| compound | space group | measured | method | result |
|---|---|---|---|---|
| CuAlTe₂ (copper aluminum telluride) | #26 | CuAlTe2 (I-42d): band gap = 2.06 eV (approximate) | hybrid DFT (HSE06) | calculated energy gap 1.72 eV |
| Na₄Pt₆Ga₇ | #229 | - | DFT (r2SCAN) | net magnetic moment μ 0.00 μB per atom |